DFT results

optB86b-vdW run on intermetallic AuCu2(001) surface [I41/amd, No. 141], 17.2-Å-thick slab (remark: doubtful: it includes the strain energy of another functional's geometry) finished: surface energy = 1.39 J/m2
PBEsol run on NiTbBC [P4/nmm, No. 129], Ni-site Fe (FeNi), 1 out of 8 finished: lattice constant a = 3.507 Å, lattice constant c = 7.470 Å, mean distance from the doped site to its 4 nearest neighbours = 2.017 Å, change in volume per atom = -0.144 %
HISS run on intermetallic ZrCuSn(11-20) surface [P63mc, No. 186], 4.4-Å-thick slab finished: density of states within about 0.2 eV of the Fermi level = 0.460 states/eV per atom
PET-OMat-S (machine-learned potential) run on intermetallic IrSn2(311) surface [Fm-3m, No. 225], 9.6-Å-thick slab finished: surface energy = 0.97 J/m2
HSE06 run on intermetallic Zr8Bi(001) surface [I4/mmm, No. 139], 6.3-Å-thick slab finished: density of states within about 0.2 eV of the Fermi level = 0.850 states/eV per atom
LDA run on Zr3S2Se4, sheet finished: electron affinity = 5.42 eV
r2SCAN run on vanadium cobalt silicide VCoSi [R-3m, No. 166], (11-20) surface plane, 7.5-Å-thick slab (remark: doubtful) finished: work function = 4.53 eV
MACE-MPA-0 (machine-learned potential) run on lanthanum oxide LaO2 [Amm2, No. 38] finished: volume = 15.7 Å³/atom
LDA run on ordered HgSe0.25Te0.75 [Pmn21, No. 31], Se-site Cl (ClSe), 1 out of 4 (remark: doubtful: it includes the strain energy of another functional's geometry) finished: substitution energy = -0.19 eV
LDA run on copper molybdenum tungsten selenide Cu4MoWSe8 [I-4m2, No. 119] finished: volume = 22.3 Å³/atom
r2SCAN run on ordered SnSe0.25Te0.75 [P2/c, No. 13], Se-site As (AsSe), 1 out of 4 (remark: doubtful: the cells may differ in a second way, such as a distortion that only some of them made, so their differences needn't come from the stated change) finished: lattice constant a = 7.671 Å, lattice constant b = 9.043 Å, lattice constant c = 7.657 Å, mean distance from the doped site to its 6 nearest neighbours = 2.960 Å, change in volume per atom = 0.737 %
HSE06 run on normal spinel magnesium aluminate, Al-site Hg (HgAl), 1 out of 16 finished: net spin moment of the cell = 1 μB, largest spin moment on one atom = 0.188 μB
BEEF-vdW run on Zr2Cu2Zn [P4/mbm], neutral Zn vacancy, 30-atom cell finished: density of states within about 0.4 eV of the Fermi level = 1.016 states/eV per atom
HSE06 run on chalcopyrite copper indium diselenide [I-42d, No. 122], Se-site Cl (ClSe), 1 out of 16 finished: calculated widest gap near the Fermi level = 0.621 eV, calculated gap between filled and empty levels = 0.000 eV [experimental value: undoped CuInSe2 (chalcopyrite, I-42d): band gap 1.04 eV (300 K)]
r2SCAN+D3(BJ) run on tungsten titanium molybdenum selenide W2TiMoSe8 [Cm, No. 8], W-site Nb (NbW) (site 2 of 2), 1 out of 4 finished: lattice constant a = 26.32 Å, lattice constant b = 3.353 Å, lattice constant c = 5.852 Å, mean distance from the doped site to its 6 nearest neighbours = 2.570 Å, change in volume per atom = 0.949 %
r2SCAN run on TaNb4V2N7 [P-6m2], C substituting for N (site 2 of 4), 14.3% C finished: lattice constant a = 2.912 Å, lattice constant c = 19.66 Å, mean distance from the doped site to its 6 nearest neighbours = 2.210 Å, change in volume per atom = 0.796 %